crystal; space group; case; functional; remark; result
NiSi64; R-3m, no. 166; C_i; r2SCAN, against HSE06's band edges; -; "defect acceptor level above the valence band edge 0.81 eV; ionisation energy of the defect's deepest level with respect to the closer band edge 0.08 eV"
SnIn2Te; I-42d, no. 122; Na_In; r2SCAN+rVV10, against HSE06's band edges; -; "defect acceptor level above the valence band edge 0.10 eV; ionisation energy of the defect's deepest level with respect to the closer band edge 0.10 eV"
HoSeBr; Pmmn; interstitial Co; r2SCAN+rVV10, against HSE06's band edges; 4f levels left out; "defect acceptor level above the valence band edge 3.05 eV; ionisation energy of the defect's deepest level with respect to the closer band edge 0.73 eV"
FeGeSi30; P1, no. 1; Se_i; r2SCAN, against HSE06's band edges; -; defect acceptor level above the valence band edge 1.15 eV
Mg4Se3S; R3m; N on Se's site; r2SCAN+rVV10, against HSE06's band edges; -; "defect acceptor level above the valence band edge 1.11 eV; ionisation energy of the defect's deepest level with respect to the closer band edge 1.11 eV; defect emission peak energy 1.98 eV; classical carrier capture barrier ΔE_b 1.64 eV"
SnGe7Te8; R3m; Ag on Sn's site; a hydrogen-like model (on r2SCAN+rVV10's band mass); a hydrogen-like estimate; "defect acceptor level above the valence band edge 0.00 eV; ionisation energy of the defect's deepest level with respect to the closer band edge 0.00 eV"
Ga7AlAs8; F-43m; Cu on Ga's site; r2SCAN, against HSE06's band edges; -; "defect acceptor level above the valence band edge 0.14 eV; ionisation energy of the defect's deepest level with respect to the closer band edge 0.62 eV"
2H-WS2; P63/mmc; Hf on W's site; r2SCAN+rVV10, against HSE06's band edges; -; "defect acceptor level above the valence band edge 0.34 eV; ionisation energy of the defect's deepest level with respect to the closer band edge 0.76 eV"
Sr2BaO3; P-3m1, no. 164; O_i; r2SCAN, against HSE06's band edges; -; "defect acceptor level above the valence band edge 2.61 eV; ionisation energy of the defect's deepest level with respect to the closer band edge 1.55 eV"
Ge3Si; P-4m2; Mn on Si's site; r2SCAN, against HSE06's band edges; -; "defect acceptor level above the valence band edge 0.34 eV; ionisation energy of the defect's deepest level with respect to the closer band edge 0.34 eV"
orthorhombic inverse perovskite Ca3SiO; Pnma, no. 62; As_i; a hydrogen-like model (on r2SCAN's band mass); a hydrogen-like estimate; "defect acceptor level above the valence band edge 0.00 eV; ionisation energy of the defect's deepest level with respect to the closer band edge 0.00 eV"
monoclinic Cu2SiS3; -; Al_Si; r2SCAN, against HSE06's band edges; -; "defect acceptor level above the valence band edge 0.14 eV; ionisation energy of the defect's deepest level with respect to the closer band edge 0.14 eV"